First-principles data

We ran DFT-r2SCAN on AlGaSb₂(110) with a Sb overlayer and found that its energy per unit interface area is 0.496 J/m2.
When a film of Ni₃Si(100) on Cu₂ZnGeS₄(001) is calculated with r2SCAN+rVV10 (remark: this method failed a lab check: work of separation), the work of separation (WoS) is 2.65 J/m2.
We ran r2SCAN+rVV10 with HSE06 band edges on Ba₄Sb₂O(001) with a BeTe(110) overlayer and found that its valence band offset of the film with respect to the substrate is -0.873 eV and its conduction band offset of the film with respect to the substrate is 0.554 eV.
When Fddd SrN6(011) on Pnma SrZrO3(001) is calculated with r2SCAN+rVV10, the work of separation (WoS) is 1.24 J/m2, the shortest interatomic distance across the interface is 2.42 angstrom and the interface dipole is 0.724 eV.
When a film of FePt(001) on InAs(100) is calculated with r2SCAN+rVV10 with HSE06 band edges (remark: this method failed a lab check: a barrier's change between two metals on one substrate), the φBn is -0.0777 eV and the φBp is 0.368 eV.
When P-31m InSiTe3(0001) on R-3m Bi2Se3(0001) is calculated with r2SCAN+rVV10, the work of separation (WoS) is 0.290 J/m2, the shortest interatomic distance across the interface is 3.82 angstrom and the interface dipole is -0.106 eV.
When Ca₃Ti₂O₇(100) with an AlInP₂(001) [zincblende (100)] overlayer is calculated with r2SCAN+rVV10 with HSE06 band edges, the valence band offset of the film with respect to the substrate is 2.45 eV and the conduction band offset of the film with respect to the substrate is 0.609 eV.
When Ca₂Al₂O₅(010) with a TiO₂(101) [I4₁/amd] overlayer is calculated with r2SCAN+rVV10 with HSE06 band edges, the valence band offset of the film with respect to the substrate is -0.858 eV and the conduction band offset of the film with respect to the substrate is -2.55 eV.